Simulation summary

Calculations on mullite-type Bi₂Al₄O₉ ((001) biaxial strain, ε = -2.25%) with HSE06@PBE yield a calculated energy band gap of 3.84 eV.

With GGA-PBEsol, we obtain for In₃Ga₂As₂Sb₃ in No. 8 (+1.5% uniaxial deformation along [100], cell otherwise fixed) a calculated energy band gap of 0.00 eV.